According to DFT (LDA), Ta4W8PS19Se4 in P1 has a N(E) within ~0.4 eV of EF of 0.413 states/eV per atom. At the DFT-r2SCAN level, the (110) surface of V2WFe in Fm-3m (4.2 Å film) shows a N(E) within ~0.2 eV of EF of 1.163 states/eV per atom. According to PET-MAD-S 1.6 (machine-learned potential), V2CSn MAX phase in P63/mmc has an isotropic shear modulus μ (Hill approximation) of 81.22 GPa, a Hill-averaged Young's modulus of 206.1 GPa, a second-order elastic constant C11 of 238.9 GPa, a second-order elastic constant C12 of 90.64 GPa, a second-order elastic constant C13 of 101.1 GPa and a second-order elastic constant C33 of 276.9 GPa. At the mBEEF level, a Ga2BP3(010) slab in Cm (16.3 Å thick film) (remark: doubtful: it includes the strain energy of another functional's geometry) shows a γ_surf of 0.84 J m-2. According to rVV10, a sheet of PoHgSe2 in C2/m (3 ML) has an electron affinity of 4.69 eV. According to r2SCAN+SOC, a BaPdAs(11-20) slab in P-6m2 (4.3 Å thick film) has a WF of 3.47 eV. According to DFT-r2SCAN, MnP-type WP in Pnma has a N(E) within ~0.2 eV of EF of 0.358 states/eV per atom. At the DFT-PBEsol level, an Au4InSnSb2(100) slab in I4/mmm (8.5 Å thick film) (remark: doubtful) shows a N(E) within ~0.2 eV of EF of 0.445 states/eV per atom.